At the TPSS level, silver substituting for molybdenum (Ag_Mo) in Mo1 P2 (space group Cmc2_1, #36) (x_Ag = 12.5%) shows a N(E) within ~0.4 eV of EF of 0.289 states/eV per atom.
At the PBEsol level, a neutral gallium interstitial (Ga_i) in Ba3 Ga2 (space group P4/mbm, #127) (supercell of 30 atoms) shows a N(E) within ~0.4 eV of EF of 1.132 states/eV per atom.
At the PBEsol level, a neutral molybdenum-site vacancy (V_Mo) (site 3 of 5) in ordered W0.5Mo2.5Ir2Pt (space group Pmm2, #25) (supercell of 48 atoms) shows a N(E) within ~0.4 eV of EF of 0.714 states/eV per atom.
According to PBEsol, oxygen substituting for fluorine (O_F) (site 3 of 3) in F8 In1 Pd2 (space group C2/m, #12) (1 in every 24 substituted) (remark: doubtful: the average over energy may be far from the value at the Fermi level itself, and can even change the other way) has a N(E) within ~0.4 eV of EF of 0.333 states/eV per atom.
According to SOGGA, silicon substituting for arsenic (Si_As) (next to 1 Ca, 3 Y and 2 Zr) in As4 Ca1 Y2 Zr1 (space group P2/m, #10) (1 in every 16 substituted) has a N(E) within ~0.4 eV of EF of 0.261 states/eV per atom.
At the PBEsol level, ordered MgTe0.25Se0.25S2.5 (space group P-1, #2) shows a N(E) within ~0.4 eV of EF of 0.241 states/eV per atom.
At the vdW-DF3-opt2 level, gold substituting for platinum (Au_Pt) in L12 Pt3Sn (space group Pm-3m, #221) (x_Au = 3.7%) shows a N(E) within ~0.4 eV of EF of 0.310 states/eV per atom.
At the r2SCAN level, Ag1 Pt2 Y5 (space group Fmmm, #69) shows a N(E) within ~0.4 eV of EF of 0.963 states/eV per atom.
According to r2SCAN, Pb substituting for Cu in Cu3AsS4 (space group P-43m) (1 in 12) has a N(E) within ~0.4 eV of EF of 0.373 states/eV per atom.
According to HSEsol, Zn substituting for Al (site 1 of 2) in Rh5InAl4 (space group P4/mmm) (1 in 16) has a N(E) within ~0.4 eV of EF of 0.186 states/eV per atom.
According to EV93, Cu1 Mn1 Se3 Sr1 (space group P2_1/m, #11) has a N(E) within ~0.4 eV of EF of 0.461 states/eV per atom, a degree of spin polarisation around EF of 77.73 % and a largest atomic spin magnetic moment of 3.949 Bohr magnetons.
According to PBEsol, Se substituting for B (site 4 of 4) in W3CrB4 (space group P1) (1 in 16) has a N(E) within ~0.4 eV of EF of 0.451 states/eV per atom.
At the rev-vdW-DF2 level, Fe5 Mn1 Pt4 (space group P4/m, #83) shows a N(E) within ~0.4 eV of EF of 0.986 states/eV per atom, a degree of spin polarisation around EF of -27.58 % and a largest atomic spin magnetic moment of 3.261 Bohr magnetons.
At the vdW-DF2 level, nickel substituting for cobalt (Ni_Co) in Co1 Fe2 Pd9 (space group P4/mmm, #123) (1 in every 4 substituted) shows a N(E) within ~0.4 eV of EF of 1.151 states/eV per atom, a degree of spin polarisation around EF of -50.57 %, a total magnetization of the cell of 43.09 Bohr magnetons and a largest atomic spin magnetic moment of 3.130 Bohr magnetons.
According to BEEF-vdW, platinum substituting for rhodium (Pt_Rh) in Cu1 Rh1 V6 (space group Pm-3, #200) (1 in every 4 substituted) has a N(E) within ~0.4 eV of EF of 1.144 states/eV per atom.
At the HSE06 level, a neutral aluminum-site vacancy (V_Al) in Al1 Ba1 Ga1 (space group P3m1, #156) (supercell of 54 atoms) shows a N(E) within ~0.4 eV of EF of 0.482 states/eV per atom.
At the PBEsol level, Cu1 F5 Fr2 (space group P4/mmm, #123) shows a N(E) within ~0.4 eV of EF of 0.288 states/eV per atom, a degree of spin polarisation around EF of 65.16 % and a largest atomic spin magnetic moment of 0.648 Bohr magnetons.
According to r2SCAN, cadmium substituting for copper (Cd_Cu) (site 2 of 4) in Al1 Cu4 Ni2 (space group R3m, #160) (x_Cd = 6.25%) has a N(E) within ~0.4 eV of EF of 0.618 states/eV per atom, a degree of spin polarisation around EF of -27.88 %, a total magnetization of the cell of 1.916 Bohr magnetons and a largest atomic spin magnetic moment of 0.517 Bohr magnetons.
According to LDA, As3 Sc4 Te1 (space group P6_3/mmc, #194) has a N(E) within ~0.4 eV of EF of 0.326 states/eV per atom.
At the PBEsol level, Ag3 Bi2 Sc1 (space group C2/m, #12) (remark: doubtful: the average over energy may be far from the value at the Fermi level itself, and can even change the other way) shows a N(E) within ~0.4 eV of EF of 0.362 states/eV per atom.
At the r2SCAN level, Ag1 Ca4 Pd3 (space group Pmm2, #25) shows a N(E) within ~0.4 eV of EF of 0.336 states/eV per atom.
At the r2SCAN level, silver substituting for copper (Ag_Cu) (site 2 of 2) in famatinite-type Cu3AsSe4 (1 in every 12 substituted) shows a N(E) within ~0.4 eV of EF of 0.349 states/eV per atom.
According to HSE06, C1 Si3 Sn1 (space group C2/m, #12) has a N(E) within ~0.4 eV of EF of 0.241 states/eV per atom.
According to GAM, a neutral titanium-site vacancy (V_Ti) in Pd1 Rh2 Ti1 (space group P4/mmm, #123) (supercell of 32 atoms) has a N(E) within ~0.4 eV of EF of 1.076 states/eV per atom.